DFT results

[AM05] InAlN2 (P3m1), +0.5% biaxial strain in the (0001) plane: hole mass (harmonic mean over directions) = 0.395 m_e
[PBE] orthorhombic SiGeC14 (Imm2), under biaxial strain of +0.75% in the (100) plane: theoretical band gap = 1.39 eV
[PET-OMat-S (machine-learned potential)] orthorhombic CoNiSi2 (Pmm2), under +4.5% shear between [001] and [010]: energy relative to the unstrained cell = 9.154 meV/atom, shear stress = 5.707 GPa
[vdW-DF-C09] monoclinic PdNiTe4 (P2/m), under biaxial strain of +1.5% in the (001) plane: density of states within about 0.2 eV of the Fermi level = 0.506 states/eV per atom, energy relative to the unstrained cell = 3.906 meV/atom, mean in-plane stress, positive in tension = 1.575 GPa
[PBE] tetragonal Pb2ZrTiO6 (P4mm): energy relative to the Pmm2 structure = -7.70 meV/atom
[PW91] SnSi3 (Fmm2), +0.75% biaxial strain in the (010) plane (remark: doubtful: the gap is so narrow that the bands may be crossed or inverted): theoretical smallest direct gap = 0.188 eV
[PBE] orthorhombic BiSbO2Te2 (Cmmm), at 1.5 GPa: density of states within about 0.2 eV of the Fermi level = 0.351 states/eV per atom
[PBEsol] trigonal Mg3P2 (P-3m1): static permittivity = 21.0
[revPBE] tetragonal Ga2AlBi3 (I-4m2): energy of formation = 0.00 eV per atom
[LDA] monoclinic TiW4 (C2/m): density of states within about 0.2 eV of the Fermi level = 0.627 states/eV per atom
[PET-OMat-S (machine-learned potential)] tetragonal CoAuZn2 (P4/mmm): elastic constant C44 = 68.05 GPa, Poisson's ratio (Hill average) = 0.362
[PBE] orthorhombic In2Ga2SbAs2P (Pmm2), using the In2Al2SbAs2P cell parameters: mean distance to the nearest neighbour = 2.536 Å, mean distance from the Ga site to its 4 nearest neighbours = 2.542 Å
[PBE+D3(BJ)] trigonal Mg2AsCl (P3m1): lowest optical phonon at the zone centre (negative if imaginary) = 85.82 cm⁻¹
[PBE] rhombohedral MgCdSn2O6 (R3), under biaxial strain of +0.75% in the (11-20) plane: energy relative to the unstrained cell = 0.872 meV/atom, mean in-plane stress, positive in tension = 1.598 GPa
[r²SCAN] trigonal C3Si5 (P3m1): energy of formation = 0.08 eV per atom
[PBEsol] orthorhombic LiAuCl2 (Amm2): density = 5.677 g/cm³, mean distance to the nearest neighbour = 2.573 Å, lattice constant a = 3.663 Å, lattice constant b = 3.600 Å, lattice constant c = 12.19 Å, mean distance from the Li site to its 6 nearest neighbours = 2.764 Å
[WC] cubic Bi2TiAlO6 (Fm-3m) (remark: doubtful): density of states within about 0.2 eV of the Fermi level = 0.312 states/eV per atom
[PBEsol] cubic CuIn5O8 (F-43m): density of states within about 0.4 eV of the Fermi level = 0.215 states/eV per atom
[PBE+D3(BJ)] Hf2Zr2Se5Te3 (Pm): energy of formation = -1.15 eV per atom
[PBEsol] TaVN2 (Imm2): density of states within about 0.2 eV of the Fermi level = 0.102 states/eV per atom
[PBE] monoclinic Al5Co2MnPtNi (Pm): net moment = 0.09 μB per atom
[PET-OMAD-S+D3(BJ) (machine-learned potential)] rhombohedral InGa3AlSb5 (R3m), under biaxial strain of +1% in the (0001) plane: energy relative to the unstrained cell = 1.835 meV/atom, mean in-plane stress, positive in tension = 1.014 GPa
[PBE] ZrHfO4 (P-4m2), +2% biaxial strain in the (001) plane: strain normal to the (001) plane = -0.725 %
[PET-OMAD-S (machine-learned potential)] Sr2InVO6 (P4/mmm): shear modulus (Hill average) = 69.64 GPa, Young's modulus (Hill average) = 180.7 GPa, elastic constant C11 = 276.9 GPa, elastic constant C12 = 96.00 GPa, elastic constant C13 = 78.93 GPa, elastic constant C33 = 276.4 GPa
[HSE06@PBE] SrBi2O4, two-dimensional structure, +1.5% equibiaxial in-plane strain: electron affinity = 1.76 eV
[r2SCAN+rVV10] monoclinic Ag2In3 (C2/m): theoretical band gap = 0.00 eV
[LDA] monoclinic Ga3AlO6 (Cm), under biaxial strain of -1.5% in the (001) plane: energy relative to the unstrained cell = 4.418 meV/atom, mean in-plane stress, positive in tension = -4.682 GPa
[PBEsol] BiSb (R3m): lattice constant a = 4.428 Å, lattice constant c = 11.36 Å, density = 8.544 g/cm³, mean distance to the nearest neighbour = 2.999 Å [measured: BiSb (R-3m): density = 8.392 g/cm³ (284.15 K, specific gravity of Bi-Sb alloy)]
[PBEsol] monoclinic PtNi3Ge2Si2 (Pm), +1% [001] uniaxial strain: longest distance from Ni to its first shell of neighbours = 2.817 Å, mean transverse strain = -0.332 %
[PBE] hexagonal ScVPSb (P6_3mc): volume = 18.7 Å³ per atom
[HSE06@PBE] InSe, two-dimensional structure, -0.75% equibiaxial in-plane strain: theoretical smallest direct gap = 2.217 eV
[r²SCAN] LaYSc2O6 (I-42m) (remark: doubtful: it includes the strain energy of another functional's geometry): energy of formation = -3.77 eV per atom